Simulation summary

hydroxylated m-HfO2(-111) slab with 2.3 singly coordinated and 2.3 bridge-bonded OH groups per nm² of surface, surface O atom (bonded to 3 Hf, and to Si of the adsorbate; 1.1 Å below the adsorbate-free surface's top heavy atom) beside the adsorbed product of the step O-H* + Si2Cl6 → O-Si(SiCl3)Cl2* + HCl (SiCl3 = trichlorosilyl), coverage 0.76 per nm² by r2SCAN+rVV10 (remark: the product may have lower forms) => shortest O–Hf bond length 2.29 Å, largest bond length d(O–Hf) 2.35 Å, surface–adsorbate O–Si bond length 1.76 Å